Computed values

Calculations on H_i near the a-HfO₂/a-InGaZnO₄ interface (1.0 Å into the amorphous InGaZnO4 from interface 2, bonded to 1 O at charge +1, bonded to 1 Hf + 1 In at charge -1, Fermi level at the VBM of amorphous InGaZnO4, against H2 molecules) with DFT-HSE06 (remark: one site in one model; not checked against measurements) yield a formation energy of the +1 charge state of -3.69 eV.
With r2SCAN+rVV10//rev-vdW-DF2, we obtain for SiH₂OC(CH₃)(CHC(CH₃)(O)) on Ir(111) (remark: the same calculation in rev-vdW-DF2 missed its lab check; a pose with a barely broken bond is lower; some starts fell apart, so it may be short-lived) a formation energy with CH₄(g), H₂O(g), SiH₄(g) and H₂(g) as reference species of 2.48 eV.
With DFT-r2SCAN, we obtain for V_O near the a-HfO₂/a-InGa₃Zn₂O₈ interface (0.1 Å into the amorphous HfO2 from interface 2, at a site bonded to 2 Hf + 1 In + 1 Zn, Fermi level at the VBM of amorphous InGa3Zn2O8, against O2 molecules) (remark: one site in one model; not converged with the cell's size; not checked against measurements) a formation energy of the +1 charge state of 2.43 eV.
With RPBE//rev-vdW-DF2, we obtain for the Co(CO)₂/CoSi(100) adsorption system (Co/Si-terminated, 8.5 SiCl/nm² preadsorbed) (1.17 nm² cell) (remark: the same calculation in rev-vdW-DF2 missed its lab check on clean surfaces; the layer rearranges into a higher form than its reference, and a lower one may exist; the search may have missed a lower arrangement of the layer) a formation energy taking Co(s), CH₄(g), H₂O(g) and H₂(g) as the reference states of 5.02 eV and an adsorption energy difference from the bare surface (positive if weaker) of 2.09 eV.
With rev-vdW-DF2, we obtain for Mo(CH3NCH2)(N(CH3)2)3 adsorbed on Mo(110) (remark: this method missed its lab check) a formation energy taking Mo(s), CH₄(g), NH₃(g) and H₂(g) as the reference states of 4.69 eV.
Calculations on CH₃CH₂CH₂ on the mixed nitrogen/titanium-terminated TiN (100) surface with rev-vdW-DF2 (remark: this method missed its lab check) yield a formation energy relative to CH₄(g) and H₂(g) of 1.83 eV.
Calculations on AlCl₃F surface species on a RuAl(100) slab with aluminum termination with rev-vdW-DF2 (remark: this method missed its lab check) yield a formation energy taking Al(s), HCl(g), HF(g) and H₂(g) as the reference states of -7.96 eV.
With RPBE//rev-vdW-DF2, we obtain for CH₃CCHC(CH₂)O on Al-terminated θ-CuAl₂(001) (remark: the same calculation in rev-vdW-DF2 missed its lab check) an E_form (ref. CH₄(g), H₂O(g), H₂(g)) of 5.37 eV.
Calculations on the molecular N₂ interstitial defect in a-InGaZnO₄ cooled at a rate of 270 K ps⁻¹ (at a site beside a void where it rests at charge 0 as an N2 molecule, with N bonded to In at 2.49 Å, and N bonded to no metal, Fermi level at the conduction band minimum, against N2 gas) with DD-PBE0 (remark: a learned potential made the glass; not checked against measurements; without dispersion; one site in one model) yield an energy required to form the defect in charge state 0 of 1.14 eV.
With RPBE//rev-vdW-DF2, we obtain for SiICH₂CHCH₂ surface species on a CoSi₂(111) slab with silicon termination (remark: the same calculation in rev-vdW-DF2 missed its lab check) a formation energy with CH₄(g), SiH₄(g), HI(g) and H₂(g) as reference species of 2.49 eV.
With DFT-HSE06, we obtain for interstitial O₂ in a-InGaZnO with In:Ga:Zn = 1:2:1 (at a site beside a void where it rests at charge 0 as a triplet O2 molecule, with O bonded to no metal, and O bonded to no metal, Fermi level at the conduction band minimum, against O2 gas) (remark: a learned potential made the glass; not checked against measurements, and a related check on crystals missed; without dispersion; one site in one model) an energy required to form the defect in charge state 0 of 0.56 eV, an energy required to form the defect in charge state -1 of -0.01 eV and an energy required to form the defect in charge state -2 of -0.22 eV.
Calculations on CH₃C(O)CHC(CH₂)O adsorbed on the Ru(0001) surface precovered with 15.7 × 10^14 Si atoms/cm² (1.59 nm² cell) with RPBE//rev-vdW-DF2 (remark: the same calculation in rev-vdW-DF2 missed its lab check on clean surfaces; the search may have missed a lower arrangement of the layer) yield an E_form (ref. CH₄(g), H₂O(g), H₂(g)) of 5.70 eV.